Calculated properties

compound  symmetry  case  functional  remark  result
gas-phase reaction LaI2 → LaI + I  -  -  CCSD(T)//PBE0-D3(BJ)  not checked against measurements; a ground state's spin is unsure  bond dissociation enthalpy, ΔH_298 355.1 kJ mol⁻¹
Si$_{30}$C$_{10}$O$_{55}$H$_{30}$ supercell representing OSG (SiCOH) with 1 terminal methyl per 3 Si  -  one H2 molecule, saddle point at one cell's diffusion bottleneck, centred 2.27 Å from the closest atom of the pristine glass, with a shortest contact of 2.19 Å (H–H)  r2SCAN+rVV10  the glass is a bond-switching model; the gas only turns or shifts at the saddle; the top is approximate, as no saddle converged  highest harmonic vibrational wavenumber of the guest in the rigid glass 4440 cm-1; 2nd highest harmonic vibrational wavenumber of the guest in the rigid glass 500 cm-1; 3rd largest harmonic wavenumber of the guest species with the host immobilized 460 cm-1; 4th highest harmonic vibrational wavenumber of the guest in the rigid glass 310 cm-1; 5th highest harmonic vibrational wavenumber of the guest in the rigid glass 220 cm-1
a-Si$_3$N$_4$ with 4.3 NH$_2$/nm² and 4.3 NH/nm²  -  reaction [C2F3O2]* + HfCl4 → Cl* + [C2F3O2]HfCl3 at a full inhibitor layer of CF3COOH (bound by CF3COOH + NH2* → C2O2F3* + NH3; 3.4 per nm²), 1.16 nm² slab cell, gas phase at 10 Pa  transition-state theory on rev-vdW-DF2//r2SCAN+rVV10  not checked against measurements; its edge-sharing tetrahedra may be unusually reactive; one patch of a glass that a learned potential made; the slab has a lower form; with estimated vibrations  log₁₀ of the net reaction rate per surface site (s⁻¹) at 150 °C, side reactions ignored -15.8; log₁₀ of the net reaction rate per surface site (s⁻¹) at 250 °C, side reactions ignored -13.1; log₁₀ of the net reaction rate per surface site (s⁻¹) at 350 °C, side reactions ignored -11.3
a-InGaZnO$_4$ model prepared by cooling at 270 K/ps  -  12 O atoms (those within 4 Å of the defect) at an O vacancy (charge +2; the missing O was bonded to 1 In, 2 Ga and 1 Zn; nearest metals Ga at 2.1 Å, In at 2.2 Å, Ga at 2.3 Å, Zn at 2.4 Å and Ga at 3.6 Å)  DFT (r2SCAN)  not checked against measurements; a learned potential made the glass; without the cell's charged background, about 0.2 eV higher per unit of positive charge  mean initial-state chemical shift in O 1s binding energy with respect to the same sites in the defect-free host 0.45 eV
alpha-quartz SiO$_2$  P3$_2$21, trigonal  Hf replacing Si neighboring an O vacancy defect, M$_{tot}$ = 0 μ_B at q = +2, M$_{tot}$ = 1 μ_B at q = +1, metastable state at q = +2  DFT (r2SCAN)  a lower electronic state was found; one charge is never the lowest (negative U); one vibration describes it poorly; such values missed their lab check  Huang–Rhys factor in charge state +2, starting from the geometry of charge state +1 72; ħΩ (charge +2, +2/+1 configuration coordinate) 44 meV; Huang–Rhys factor in charge state +1, starting from the geometry of charge state +2 62; ħΩ (charge +1, +2/+1 configuration coordinate) 26 meV; emission linewidth at 0 K for electron capture by the +2 charge state 0.49 eV
surface reaction CCHCHCHCHC* + O* ⟶ CCHCHCCHC* + OH* on the Ru(10$\bar{1}$1) slab  -  -  harmonic transition-state theory on RPBE//rev-vdW-DF2  -  log10 of the forward rate constant in s⁻¹ at 200 °C, per site at unit coverages -1.1; log10 of the forward rate constant in s⁻¹ at 300 °C, per site at unit coverages 1.5; log10 of the forward rate constant in s⁻¹ at 400 °C, per site at unit coverages 3.2; base-10 logarithm of the per-site reverse rate constant in s⁻¹ at 300 °C and unit coverages 2.4
freestanding (110)-oriented monoclinic HfO$_2$ (P21/c) thin film with a thickness of 8 cation layers  -  biaxial strain ε = -1.5%, bare surfaces  r2SCAN+rVV10  not checked against measurements  ECN of cation layer 1 from each surface, averaged over the two sides 5.4; ECN of cation layer 2 from each surface, averaged over the two sides 6.6; ECN of cation layer 3 from each surface, averaged over the two sides 6.8; ECN of cation layer 4 from each surface, averaged over the two sides 6.8
a regular Ga-O bond near the interface of amorphous HfO2 on amorphous InGa3Zn2O8  -  2.2 Å into the amorphous InGa3Zn2O8 from interface 1, total charge 0, reaction: Ga-O + HF → Ga-F + H-O  DFT (r2SCAN)  one path at one site in one model; the bonds that change differ from those named; an end point may not be fully relaxed; more than one step, with one saddle converged; not checked against measurements  E$_{TS}$ − E(site⁰) − E(HF, gas) 0.50 eV
amorphous In-Ga mixed oxide with a molar In-to-Ga ratio of 1:5  -  Ga atom (neighbours O at 1.79, 1.88 and 2.00 Å; H at 1.53 Å; nearest metal Ga at 3.01 Å; 1.53 Å from the defect) at an O vacancy holding one H (charge +1; as H on metal; the missing O was bonded to 3 Ga; nearest metals Ga at 2.0 Å, Ga at 2.2 Å, Ga at 2.7 Å, Ga at 3.0 Å and Ga at 3.3 Å)  DFT (r2SCAN)  not checked against measurements; a learned potential made the glass; includes a lasting rearrangement of the glass; without the cell's charged background, about 0.2 eV higher per unit of positive charge; with the core hole its sign may differ  initial-state gallium 1s core-electron binding energy minus its mean value in the film without defects -0.21 eV; Ga 1s BE shift (initial state only, same atom, defective minus pristine) -0.15 eV
the gas-phase reaction SnMe2(NMe2)2 → SnMe2(NMe2) + NMe2  -  -  PBE0-D3(BJ)  -  d(Sn-N) to the leaving ligand in the reactant 2.043 angstrom; total WMBO to the leaving ligand 0.76; relaxed force constant of the dissociating bond 246 N/m; net Bader charge on the leaving group in the reactant -0.57 e; unrelaxed electronic dissociation energy 258 kJ mol⁻¹
HI adsorbed on a bare NiAl(110) slab  -  coverage 1.08 per nm², reacted: split into I (on Al and Ni) and H (on Ni), 1 I-H bond opened  rev-vdW-DF2  the same calculation in r2SCAN+rVV10 missed its lab check; other products may be lower  reactive adsorption energy from the gas (negative if exothermic) -1.88 eV
reaction Co(iPr-amd)* + H* → Co* + HiPr-amd* on Si-terminated CoSi2(111)  -  HiPr-amd: N,N'-diisopropylacetamidine, iPr-amd: N,N'-diisopropylacetamidinate  harmonic transition-state theory on r2SCAN+rVV10//rev-vdW-DF2  the same calculation in rev-vdW-DF2 missed its lab check on barriers; the saddle is only one stage's, and another may be higher; DFT didn't follow the whole path  log10 of the forward rate constant in s⁻¹ at 200 °C, per site at unit coverages 1.8; log10 of the forward rate constant in s⁻¹ at 300 °C, per site at unit coverages 3.8; log10 of the forward rate constant in s⁻¹ at 400 °C, per site at unit coverages 5.2; base-10 logarithm of the per-site reverse rate constant in s⁻¹ at 300 °C and unit coverages 7.8
anatase TiO2  -  (001) film strained 50% of the way to the lattice of CaRuO3, space group I41/amd, the ideal anatase cell's axes a ≤ b, single domain at 0 K and fixed strain  r2SCAN+rVV10 with PBEsol's Born charges and ε∞  this method missed its lab check  Tr(ε$_{static}$)/3 53.3; static out-of-plane permittivity 27.5; static dielectric tensor component ε$_{aa}$ 66.1; static relative permittivity along the b axis 66.1; static dielectric constant along c 27.5
bare RuAl(110)  -  surface Ru atom (bonded to 6 Al and 4 Ru, and to In of the adsorbate; level with the adsorbate-free surface's top heavy atom; one of 2 alike) beside reacted InMe3 (split into CH3In (on Al and Ru) and 2 × CH3 (on Al and Ru)), coverage 1.00 per nm²  PBEsol ΔSCF on r2SCAN+rVV10 geometries  its lab check passed, but had no case like this; its calibration, in a metal, may not carry over; other products may be lower  binding energy E$_b$ of the ruthenium 3d5/2 level with respect to the Fermi energy after calibration to one experimental line 278.66 eV
gas-phase protolysis Ni(CH2CHCH2)Cp + N2H4 → Ni(CH2CHCH2)(NH2NH) + CpH  -  -  transition-state theory with Eckart tunneling on r2SCAN-D4//ωB97X-D3(BJ)  the same calculation in ωB97M-V missed its lab check on rates  log10 of the bimolecular rate constant in cm³/(molecule·s) at 100 °C (high-pressure limit) -26.5; log10 of the bimolecular rate constant in cm³/(molecule·s) at 200 °C (high-pressure limit) -23.9; log10 of the bimolecular rate constant in cm³/(molecule·s) at 300 °C (high-pressure limit) -22.2; log10 of the bimolecular rate constant in cm³/(molecule·s) at 400 °C (high-pressure limit) -20.9
Al(111) slab, initially bare, with I surface coverage of 10.9 atoms per square nanometre  -  simulation cell with a 0.83 nm² cross-section parallel to the surface  RPBE//r2SCAN+rVV10  a rebuilt layer, which a real surface needn't reach; r2SCAN+rVV10 missed its lab check on level shifts  E$_{vac}$ − E$_F$ 5.22 eV; work function change upon surface modification 1.20 eV